Simulation summary

With r2SCAN with HSE06 band edges, we obtain for a Ni atom occupying a Sb lattice site (NiSb) in LaSb3O9 [No. 63] (8f site at (0, 0.38, 0.59), most favorable growth conditions for the defect) (remark: further charges may be stable) a formation energy with Fermi level at valence band top (charge +1) of 3.26 eV, a formation energy with Fermi level at valence band top (charge 0) of 4.02 eV, a formation energy with Fermi level at valence band top (charge -1) of 5.26 eV, a formation energy with Fermi level at valence band top (charge -2) of 7.90 eV and a formation energy with Fermi level at valence band top (charge -3) of 11.25 eV.

With HSE06, we obtain for antisite S on the P sublattice (SP) in CuGePS [No. 160] a transition level above valence band (+1/0) of 0.44 eV, a transition level below conduction band (+1/0) of 0.20 eV, a transition level above valence band (0/-1) of 0.62 eV and a transition level below conduction band (0/-1) of 0.02 eV.

With r2SCAN+rVV10, we obtain for NpDy2K2Se6 [No. 12] (remark: 4f levels left out) a formation energy with spin-orbit coupling of -1.917 eV/atom.

With HSE06 + spin-orbit coupling, we obtain for Cu2O3 [No. 43] a undoped Seebeck coefficient (900 K) of -675 μV/K.

Calculations on Bi2ErNa3Se6 [No. 12] with HSE06 (remark: 4f levels left out) yield a calculated band gap with spin-orbit coupling of 1.74 eV and a calculated least direct gap with spin-orbit coupling of 2.02 eV.

With r2SCAN+rVV10 with HSE06 band edges, we obtain for a Mn atom occupying a Mo lattice site (MnMo) in MoSeS [No. 187] (1d (1/3, 2/3, z) with z = 0.5, growth limit where the defect's ΔHf is lowest) a formation energy with Fermi level at valence band top (charge +1) of 1.10 eV.

With HSE06, we obtain for a random mixed crystal of Mn0.25Cd0.75Se [No. 216] a calculated band gap of 1.86 eV.

With r2SCAN+rVV10 with HSE06 band edges, we obtain for the cubic CdS (110)/Bi2O2Se (103) interface (remark: this method missed its lab check) a conduction offset (film less substrate) of 0.58 eV.

Calculations on MnFe2Si [No. 225] with r2SCAN + spin-orbit coupling yield an orbital moments (spins along [1 1 −1], Fe) of 0.006 μB, an orbital moments (spins along [1 1 −1], Mn) of 0.015 μB, an orbital moments (spins along [1 −1 0], Fe) of 0.014 μB and an orbital moments (spins along [1 −1 0], Mn) of 0.014 μB.

With r2SCAN, we obtain for Mg2SeS [No. 122] (remark: signs depend on the cell's orientation) a Pockels coefficient (r41) of -0.09 pm/V and a Pockels coefficient (r63) of -0.09 pm/V.

With r2SCAN, we obtain for AuPtSbO6 [No. 15] an electron mass (at 26° from [101]) of 0.32 m_e, an electron mass (along b) of 0.86 m_e and an electron mass (at 5° from [10−1]) of 3.1 m_e.

Calculations on Ir2NiMg [No. 12] with r2SCAN + spin-orbit coupling yield an orbital moments (spins along [1 0 0.94], Ni) of 0.047 μB, an orbital moments (spins along [1 0 0.94], Ir) of 0.011 μB, an orbital moments (spins along b, Ni) of 0.015 μB and an orbital moments (spins along b, Ir) of 0.052 μB.